Compound & Space group & System & Method & Remark & Result & measured \\
\hline
Al1 As2 In5 P4 & P3m1 & - & PBEsol & - & Voigt–Reuss–Hill shear modulus 29.35 GPa; E$_{VRH}$ 75.48 GPa; C$_{11}$ 99.67 GPa; C$_{12}$ 39.26 GPa; C$_{13}$ 29.40 GPa; C$_{33}$ 135.1 GPa & - \\
Au4 Sc3 Zr1 & I4mm & - & PBEsol & doubtful: the cell and its end members may not have kept one structure & ZrAu–ScAu mixing energy (P4/nmm endmembers as reference) 37.13 meV atom⁻¹ & - \\
N3 Ta4 & I4/mmm & uniaxial strain ε = +1.6% along [001] & r2SCAN & without LO-TO splitting & maximum zone-center phonon frequency (no LO-TO splitting) 586 cm⁻¹ & - \\
Au2 Nb3 Ta5 & Amm2 & - & PET-OMat-S (machine-learned potential) & - & bulk modulus B$_0$ 176 GPa & - \\
Ba2 Cu1 O3 & Immm & uniaxial strain ε = +1% along [001] & HSE03 & - & density of states N(E) averaged over approximately E$_F$ ± 0.2 eV 0.096 states/eV per atom; elastic strain energy 0.613 meV atom⁻¹; σ$_{uniaxial}$ (tensile > 0) 1.077 GPa & - \\
Al3 Cu1 Ni2 & Cmmm & at 5 GPa & HISS & - & atomic volume 11.7 Å3/atom & - \\
Co4 Cu1 Nb1 & F$\bar{4}$3m & - & SOGGA & - & magnetic moment per atom 0.46 μB per atom & - \\
Cu2 V3 & I4/mmm & - & r2SCAN & - & atomic volume 12.5 Å3/atom & - \\
R-Nb2O5 & C2/m & - & LDA & - & computed band gap 2.21 eV & Nb2O5 (phase not stated): band gap = 3.4 eV (approximate) \\
CaLaIn4 & Imm2 & - & HSE06 & - & bulk modulus B$_0$ 49 GPa & - \\
Mo1 Pd3 & P6$_3$/mmc & - & HSE06 & - & C$_{33}$ 394.9 GPa; C$_{44}$ 68.46 GPa; Poisson's ratio (Voigt–Reuss–Hill average) 0.336; polycrystalline longitudinal elastic wave velocity v$_l$ 5.399 km s⁻¹; v$_t$ (polycrystal) 2.682 km s⁻¹; elastic-constant Debye temperature T$_D$ 365.8 K & - \\
rocksalt HgSe & - & - & HSE03 & - & density of states N(E) averaged over approximately E$_F$ ± 0.4 eV 0.429 states/eV per atom; highest Γ-point phonon frequency of the simulation cell 152.8 cm⁻¹ & - \\
Al2 Pd1 Pt1 & Fm$\bar{3}$m & - & SevenNet-l3i5 (machine-learned potential) & - & atomic volume 14.6 Å3/atom & - \\
Hf1 Ni1 Si4 & R$\bar{3}$m & in the TiNiSi$_4$ lattice & PBEsol & - & intrinsic resistivity at 300 K 28.3 μΩ·cm & - \\
Au1 Lu3 Ni2 & P4/mmm & - & BEEF-vdW & without LO-TO splitting & maximum zone-center phonon frequency (no LO-TO splitting) 137 cm⁻¹ & - \\
Hf3Zn2Sn & P4/mmm & - & PBEsol & - & ρλ product along [001] 33.62 10⁻¹⁶ Ω m² & - \\
Au1 K3 Se2 & R$\bar{3}$c & - & r2SCAN & without LO-TO splitting & maximum zone-center phonon frequency (no LO-TO splitting) 236 cm⁻¹ & - \\
Br6 Mo1 & P$\bar{3}$1m & at 4.5 GPa & PET-MAD-S 1.6+D3(BJ) (machine-learned potential) & without LO-TO splitting & maximum zone-center phonon frequency (no LO-TO splitting) 256 cm⁻¹ & - \\
LiNbO3-type ZnTiO$_3$ & R3c & - & AM05 & - & computed band gap 2.87 eV & ZnTiO3 (R-3): band gap = 3.1 eV \\
SrPtGe3 & Fmm2 & - & optB86b-vdW & - & atomic volume 21.0 Å3/atom & - \\
Ge2 Ti1 & I4/mmm & - & r2SCAN & - & density of states N(E) averaged over approximately E$_F$ ± 0.2 eV 0.880 states/eV per atom; ⟨v$_F$⟩ 4.585 10⁵ m/s & - \\
CdPbPAs & R3m & - & HSE06 & - & computed band gap 0.00 eV & - \\
AgSn4 & Ccce & - & r2SCAN & - & ΔH$_f$ 0.15 eV/atom & - \\
Ga1 In2 Sn3 Sr2 Zn2 & C2 & - & rev-vdW-DF2 & - & density of states N(E) averaged over approximately E$_F$ ± 0.2 eV 0.309 states/eV per atom & - \\
MoO2 & R3m & - & rVV10 & - & lowest ω$_{opt}$(Γ) (< 0 if imaginary) 447.5 cm⁻¹ & - \\
Au1 Cr1 O2 & P6$_3$/mmc & - & LDA+U & not the ground state & lowest ω$_{opt}$(Γ) (< 0 if imaginary) 56.75 cm⁻¹ & - \\
Al1 Ga1 Pd2 & P4/mmm & - & MACE-MPA-0 (machine-learned potential) & - & atomic volume 14.6 Å3/atom & - \\
As3 Ga2 In2 N1 & Cm & - & GFN1-xTB (tight binding) & without LO-TO splitting & maximum zone-center phonon frequency (no LO-TO splitting) 431 cm⁻¹ & - \\
FePdPt2 & P4/mmm & +1.5% uniaxial strain along [110], other dimensions held & PET-OMat-S (machine-learned potential) & - & lowest ω$_{opt}$(Γ) (< 0 if imaginary) 98.65 cm⁻¹ & - \\
Ag3 Na1 Se4 Zr1 & P$\bar{4}$3m & - & r2SCAN+D3(BJ)-ATM & - & reciprocal of the direction-averaged inverse hole effective mass 0.666 m0 & - \\
C1 Si5 & P3m1 & biaxial ε$_∥$ = +1.6%, (0001) plane & HSE06 & - & density of states N(E) averaged over approximately E$_F$ ± 0.2 eV 0.015 states/eV per atom; elastic strain energy 6.218 meV atom⁻¹; half-trace of the in-plane stress tensor (compression negative) 3.639 GPa & - \\
Pt2CuAl & P4/mmm & - & r2SCAN+rVV10 & - & atomic volume 13.6 Å3/atom & - \\